Simulation summary

Cu$_3$AsO$_4$ (I$\bar{4}$2m) / DFT-r2SCAN (remark: has imaginary modes; may be too low, without LO-TO splitting) / upper limit of the phonon spectrum: 723 cm^-1